First-principles data

- InGaZnO₄ with an amorphous structure, In atom (neighbours O at 2.07, 2.12, 2.13, 2.14 and 2.36 Å; nearest metal Zn at 3.20 Å; 2.57 Å from the defect) at an O vacancy (charge +2; the missing O was bonded to 1 In, 1 Ga and 1 Zn; nearest metals Zn at 2.3 Å, In at 2.6 Å, Ga at 2.7 Å, Zn at 3.2 Å and In at 3.4 Å): r²SCAN ΔSCF (remark: not checked against measurements; a learned potential made the glass; without the cell's charged background, about 0.2 eV higher per unit of positive charge) In 3d XPS binding energy shift vs. the mean over In atoms in the defect-free film 0.20 eV
- amorphous In2O3, In atom (neighbours O at 2.11, 2.13, 2.16, 2.17 and 2.30 Å; H at 1.89 Å; nearest metal In at 3.16 Å; 1.89 Å from the defect) at interstitial H (charge -1; as H on metal; nearest metals In at 1.9 Å, In at 2.0 Å, In at 2.9 Å, In at 3.1 Å and In at 3.1 Å): LAK ΔSCF on r²SCAN geometries (remark: not checked against measurements; a learned potential made the glass; usually not the lowest form at this charge; without the cell's charged background, about 0.2 eV higher per unit of positive charge) In 3d XPS binding energy shift vs. the mean over In atoms in the defect-free film -0.31 eV